Computed values

benzene adsorbed on bare Rh(111) (adsorbed without dissociation, 1.01/nm²) was studied in vdW-DF2, where its shortest C_ads–Rh_surf bond distance equals 2.30 Å.